DFT-r2SCAN gives lanthanum dimolybdate (La<sub>2</sub>Mo<sub>2</sub>O<sub>9</sub>) (space group P1) (remark: signs depend on the cell's orientation) a piezoelectric stress coefficient (e11) of -0.01 C/m², a piezoelectric stress coefficient (e12) of 0.25 C/m², a piezoelectric stress coefficient (e13) of -0.51 C/m², a piezoelectric stress coefficient (e14) of 0.08 C/m², a piezoelectric stress coefficient (e15) of -0.02 C/m² and a piezoelectric stress coefficient (e16) of 0.46 C/m². DFT-r2SCAN gives AgB<sub>4</sub>O<sub>6</sub>F (space group C2) (remark: signs depend on the cell's orientation) a piezoelectric stress coefficient (e14) of -0.01 C/m², a piezoelectric stress coefficient (e16) of 0.05 C/m², a piezoelectric stress coefficient (e21) of 0.14 C/m², a piezoelectric stress coefficient (e22) of -0.17 C/m², a piezoelectric stress coefficient (e23) of 0.04 C/m² and a piezoelectric stress coefficient (e25) of 0.02 C/m². r2SCAN+U+rVV10 and HSE06 predicts that vanadyl molybdate (VMoO<sub>5</sub>) (space group Cm) (remark: signs depend on the cell's orientation) has a piezoelectric stress coefficient (e31) of 0.31 C/m², a piezoelectric stress coefficient (e32) of 0.26 C/m², a piezoelectric stress coefficient (e33) of -0.42 C/m² and a piezoelectric stress coefficient (e35) of -0.09 C/m². DFT-r2SCAN predicts that Ba<sub>4</sub>Zn<sub>3</sub>F<sub>14</sub> (space group P-62m) (remark: signs depend on the cell's orientation) has a piezoelectric stress coefficient (e11) of -0.32 C/m². r2SCAN+rVV10 and r2SCAN predicts that MgSb2F12 (space group C2) (remark: signs depend on the cell's orientation) has a piezoelectric stress coefficient (e34) of -0.01 C/m² and a piezoelectric stress coefficient (e36) of 0.01 C/m². r2SCAN+rVV10 and r2SCAN gives stannite-type Cu<sub>2</sub>ZnSiTe<sub>4</sub> (remark: signs depend on the cell's orientation) a piezoelectric stress coefficient (e14) of 0.06 C/m² and a piezoelectric stress coefficient (e36) of 0.10 C/m². DFT-r2SCAN gives Na<sub>4</sub>Ga<sub>3</sub>Ge<sub>3</sub>O<sub>12</sub>I sodalite (remark: signs depend on the cell's orientation) a piezoelectric stress coefficient (e14) of 0.23 C/m². DFT-r2SCAN predicts that CaIn<sub>2</sub>SnO<sub>6</sub> (space group R3) (remark: signs depend on the cell's orientation) has a piezoelectric stress coefficient (e11) of -0.26 C/m², a piezoelectric stress coefficient (e14) of 0.06 C/m², a piezoelectric stress coefficient (e15) of 0.09 C/m², a piezoelectric stress coefficient (e22) of 0.05 C/m², a piezoelectric stress coefficient (e31) of 0.04 C/m² and a piezoelectric stress coefficient (e33) of 0.01 C/m². DFT-r2SCAN predicts that GeSiON2 (space group Cm) (remark: signs depend on the cell's orientation) has a piezoelectric stress coefficient (e11) of -0.10 C/m², a piezoelectric stress coefficient (e12) of 0.13 C/m², a piezoelectric stress coefficient (e13) of -0.08 C/m², a piezoelectric stress coefficient (e15) of -0.13 C/m², a piezoelectric stress coefficient (e24) of -0.21 C/m² and a piezoelectric stress coefficient (e26) of 0.15 C/m². r2SCAN+U and HSE06 gives MnSb<sub>3</sub>(PO<sub>4</sub>)<sub>6</sub> (space group P1) (remark: signs depend on the cell's orientation) a piezoelectric stress coefficient (e11) of -0.08 C/m², a piezoelectric stress coefficient (e12) of 0.07 C/m², a piezoelectric stress coefficient (e13) of 0.01 C/m², a piezoelectric stress coefficient (e14) of 0.09 C/m², a piezoelectric stress coefficient (e15) of 0.12 C/m² and a piezoelectric stress coefficient (e16) of 0.06 C/m². r2SCAN+U and HSE06 gives Zr15VO32 (space group P1) (remark: signs depend on the cell's orientation) a piezoelectric stress coefficient (e31) of 0.18 C/m², a piezoelectric stress coefficient (e32) of 0.06 C/m², a piezoelectric stress coefficient (e33) of 0.11 C/m², a piezoelectric stress coefficient (e34) of -0.07 C/m², a piezoelectric stress coefficient (e35) of -0.12 C/m² and a piezoelectric stress coefficient (e36) of -0.04 C/m². r2SCAN+U and HSE06 predicts that MgMo2O2(PO4)2 (space group P1) (remark: signs depend on the cell's orientation) has a piezoelectric stress coefficient (e21) of 0.21 C/m², a piezoelectric stress coefficient (e22) of 0.50 C/m², a piezoelectric stress coefficient (e23) of 0.01 C/m², a piezoelectric stress coefficient (e24) of 0.11 C/m², a piezoelectric stress coefficient (e25) of 0.18 C/m² and a piezoelectric stress coefficient (e26) of 0.08 C/m². r2SCAN+rVV10 and r2SCAN predicts that SrTeSe2 (space group Pm) (remark: signs depend on the cell's orientation) has a piezoelectric stress coefficient (e11) of 0.07 C/m², a piezoelectric stress coefficient (e12) of -0.03 C/m², a piezoelectric stress coefficient (e13) of -0.02 C/m², a piezoelectric stress coefficient (e15) of -0.12 C/m², a piezoelectric stress coefficient (e24) of 0.70 C/m² and a piezoelectric stress coefficient (e26) of 0.25 C/m². DFT-r2SCAN gives CuAl<sub>3</sub>Se<sub>5</sub> (space group P1) (remark: signs depend on the cell's orientation) a piezoelectric stress coefficient (e11) of -0.03 C/m², a piezoelectric stress coefficient (e12) of 0.00 C/m², a piezoelectric stress coefficient (e13) of 0.03 C/m², a piezoelectric stress coefficient (e14) of -0.05 C/m², a piezoelectric stress coefficient (e15) of -0.01 C/m² and a piezoelectric stress coefficient (e16) of 0.02 C/m². DFT-r2SCAN predicts that MgSiAsP (space group Cc) (remark: signs depend on the cell's orientation) has a piezoelectric stress coefficient (e31) of -0.25 C/m², a piezoelectric stress coefficient (e32) of 0.25 C/m², a piezoelectric stress coefficient (e33) of 0.00 C/m² and a piezoelectric stress coefficient (e35) of 0.03 C/m². r2SCAN+U and HSE06 gives LaNiTeO6 (space group C2) (remark: signs depend on the cell's orientation) a piezoelectric stress coefficient (e14) of -0.19 C/m², a piezoelectric stress coefficient (e16) of -0.62 C/m², a piezoelectric stress coefficient (e21) of -0.32 C/m², a piezoelectric stress coefficient (e22) of 0.61 C/m², a piezoelectric stress coefficient (e23) of 0.34 C/m² and a piezoelectric stress coefficient (e25) of 0.33 C/m².